Calculated properties

Task: estimate the GGA-PBE result for the (0001) surface of β-Sn3N4 (P63/m) (3.5 Å film).
Answer: surface energy 0.79 J/m²

Task: estimate the SevenNet-0 (machine-learned potential) result for anatase HfO$_2$(001) (10.5 Å film).
Answer: surface energy 1.26 J/m²

Q: What does GGA-PBEsol give for Ba$_2$AgSb(110) (Fm-3m, #225) (5.8 Å film)?
A: The surface energy is 0.49 J/m².

Q: What does rSCAN give for Hg$_2$ZnTe$_3$(010) (Imm2, #44) (6.9 Å film) (remark: doubtful: it includes the strain energy of another functional's geometry)?
A: The surface energy is 0.18 J/m².

Q: What does MACE-MPA-0+D3(BJ) (machine-learned potential) give for the (100) surface of InGaSb2 (Pmn21) (6.6 Å film)?
A: The surface energy is 0.55 J/m².

Q: What does GGA-PBE give for BaPI(010) (Cc, #9) (5.1 Å film) (remark: doubtful: the cells may differ in a second way, such as a distortion that only some of them made, so their differences needn't come from the stated change)?
A: The surface energy is 0.01 J/m².

Task: estimate the GGA-PBEsol result for the (010) surface of HfSiO4 (Cmmm) (9.8 Å film).
Answer: surface energy 1.54 J/m²

Task: estimate the LDA result for Na$_4$H$_3$F(110) (P4/mmm, #123) (9.6 Å film) (remark: doubtful: it includes the strain energy of another functional's geometry).
Answer: surface energy 0.43 J/m²

Q: What does MACE-MPA-0 (machine-learned potential) give for ordered NiGe$_{0.5}$Si$_{0.5}$(010) (Pmn2$_1$, #31) (10.7 Å film)?
A: The surface energy is 1.49 J/m².

Task: estimate the r²SCAN result for Hf$_2$TiN$_3$(100) (C2/m, #12) (6.6 Å film) (remark: doubtful: it includes the strain energy of another functional's geometry).
Answer: surface energy 1.76 J/m²

Q: What does MACE-MPA-0 (machine-learned potential) give for wolframite InNbO$_4$(001) (10.3 Å film)?
A: The surface energy is 1.06 J/m².

Task: estimate the GGA-PBEsol result for W$_5$Re$_2$(110) (C2/m, #12) (12.9 Å film).
Answer: surface energy 3.69 J/m²

Task: estimate the LDA result for PdNiGe$_2$(010) (Pmc2$_1$, #26) (11.9 Å film).
Answer: surface energy 1.85 J/m²

Task: estimate the PET-MAD-S 1.6 (machine-learned potential) result for CsRbPt$_3$S$_4$(110) (Fmm2, #42) (8.3 Å film).
Answer: surface energy 0.88 J/m²

Task: estimate the MEAM (force field) result for L11 NiCu(10-10) (5.7 Å film).
Answer: surface energy 1.59 J/m²

Task: estimate the GGA-PBE result for scrutinyite-type SnO$_2$(100) (7.1 Å film) (remark: doubtful: it includes the strain energy of another functional's geometry).
Answer: surface energy 1.70 J/m²

Q: What does LDA give for TlBS$_3$(010) (P2$_1$/c, #14) (11.8 Å film) (remark: doubtful: it includes the strain energy of another functional's geometry)?
A: The surface energy is 0.14 J/m².

Q: What does GGA-PBE give for Heusler MnCo$_2$Ge(110) (6.0 Å film) (remark: doubtful: it includes the strain energy of another functional's geometry)?
A: The surface energy is 2.11 J/m².

Task: estimate the r2SCAN+D4 result for tetragonal AgGaS$_2$(110) (6.1 Å film).
Answer: surface energy 0.60 J/m²

Q: What does PBE+D3(BJ) give for CO$_2$(0001) (P3$_1$21, #152) (6.1 Å film) (remark: doubtful: it includes the strain energy of another functional's geometry)?
A: The surface energy is -0.90 J/m².

Task: estimate the LDA result for 2H-AlP(10-10) (13.3 Å film).
Answer: surface energy 0.95 J/m²

Q: What does PET-OMAD-S (machine-learned potential) give for ZnSe(110) (6.1 Å film)?
A: The surface energy is 0.43 J/m².
In experiments on the (110) surface of ZnSe (F-43m), the surface energy is 0.6 J/m² ((110) face, fracture energy, fracture experiments).

Task: estimate the GGA-PBE result for KIn$_3$(110) (Fm-3m, #225) (5.4 Å film) (remark: doubtful: it includes the strain energy of another functional's geometry).
Answer: surface energy 0.08 J/m²

Task: estimate the GGA-PBE result for WC-type MoP(11-20) (8.0 Å film) (remark: doubtful: it includes the strain energy of another functional's geometry).
Answer: surface energy 2.43 J/m²